DFT results

| Compound | Space group | System | Method | Remark | Result | observed |
|---|---|---|---|---|---|---|
| Cd3SSeTe(010) slab | No. 44 | 4.4 Å slab | PBEsol | doubtful: it includes the strain energy of another functional's geometry | surface energy γ 0.3 J/m² | - |
| Br3Cd4Cl2I3 | - | nanosheet | r2SCAN+D3(BJ) | doubtful | EA 3.6 eV | - |
| ordered ZnS0.5Se0.5(10-10) slab | No. 186 | 16.8 Å slab | PBE0@PBE | - | IP 6.6 eV | - |
| AuCuSn2(001) slab | No. 58 | 8.6 Å slab | PBE+D3 | doubtful | density of states within about 0.2 eV of the Fermi energy 0.352 states/eV per atom | - |
| beta-manganese dioxide | - | - | PBEsol | not the ground state | lattice parameter along the a axis 4.400 Å; lattice parameter c 2.845 Å; crystal density 5.242 g/cm³; mean NN distance 1.871 Å; minimum interatomic distance 1.871 Å | a = 4.39, c = 2.87 Å (pyrolusite (β, rutile type)), density 5.08 g/cm³ (tetragonal, 298 K) |
| MgN8Si4Zn3 | No. 1 | - | PET-OMAD-S (machine-learned potential) | - | heat of formation -1.0 eV/atom | - |
| Co2FeMn | No. 99 | - | PBEsol | doubtful | total magnetic moment per atom 0.6 μB per atom | - |
| 2H-MoTe2 | P63/mmc | neutral Te-on-Mo antisite, under -2% of biaxial strain in the (0001) plane, 24-atom cell | LDA | - | theoretical gap between the highest occupied and lowest unoccupied levels 0.000 eV | - |
| CoRh(10-10) slab | No. 194 | 4.5 Å slab | WC | doubtful: it includes the strain energy of another functional's geometry | surface energy γ 2.4 J/m² | - |
| SiC3 | P-4m2 | - | LDA | doubtful: the cell and its end members may not have kept one structure | alloy formation energy referenced to the Fd-3m phases of silicon and carbon 393.0 meV per atom | - |
| HfZrNbS6 | Cm | sheet, 1 layer | PBE+D3(BJ) | - | heat of formation -1.4 eV/atom | - |
| Al2Cu | - | (110) slab, ~12 Å thick, outermost Al replaced by Sn | PBEsol | - | electron work function 4.4 eV | - |
| AgCu(001) slab | No. 129 | 21.5 Å slab | r2SCAN | - | electron work function 4.4 eV | - |
| AsIW | No. 6 | - | r2SCAN+D3(BJ) | - | density of states within about 0.4 eV of the Fermi energy 0.445 states/eV per atom | - |
| CHfTi | No. 160 | - | SevenNet-0 (machine-learned potential) | without LO-TO splitting | ω_max(Γ) 542 cm-1 | - |
| PtCuAl4 | R-3m | neutral Cu interstitial, 24-atom cell | optB88-vdW | - | density of states within about 0.4 eV of the Fermi energy 0.318 states/eV per atom | - |